DFT results

Crystal  Space group  Method  Formation enthalpy [eV per atom]
La4AuAsS2  P2/m  r2SCAN+rVV10  -1.84
CoTiV4O12  C2  r2SCAN+U  -2.38
tetragonal Pd7GaP2  I4/mmm  r²SCAN  -0.53
Co2PdPt3  P-3m1  r²SCAN  -0.09
trigonal ZrTa3V8  P3m1  r²SCAN  -0.07
BaSrPd2Al4  Amm2  r²SCAN  -0.64
orthorhombic PdPt3Ga  Cmcm  r²SCAN  -0.36
monoclinic K2Th2SnTe6  C2/m  r2SCAN+rVV10  -1.22